Simulation summary

According to r2SCAN+rVV10, the polar o-phase of HfO2 (Pca2₁) ((001) film, εxx = εyy = +1%) has a mean Bader charge of Hf of 2.73 e and a mean Bader charge of O of -1.37 e.